At the HISS level, Y5ScFe2O2 in Amm2 shows a largest local spin magnetic moment μ_spin of 2.752 μB.
At the RPA@r2SCAN level, orthorhombic HfZr2C2 in Immm, no. 71 shows an E_f of -0.82 eV/atom.
According to GGA-PBEsol, triclinic LaNiO4 in P-1, no. 2 has an a-axis length of 3.905 Å, a cell length b of 3.944 Å, a unit-cell parameter c of 5.838 Å, a mass per unit volume of 5.659 g cm⁻³ and an average nearest-neighbor distance of 1.779 Å.
At the GGA-PBEsol level, trigonal Co4Pd3Ni3 in P3m1, no. 156 (under uniaxial strain of +2% in the [11-20] direction, other dimensions fixed) shows an average nearest-neighbor distance of 2.478 Å, a shortest Co nearest-neighbour distance of 2.409 Å and a longest Co–neighbour distance in the first coordination sphere of 2.633 Å.